Calculated properties

* Y5AuIn4 in P4/mmm: BLYP density of states within about 0.2 eV of the Fermi level 0.700 states/eV per atom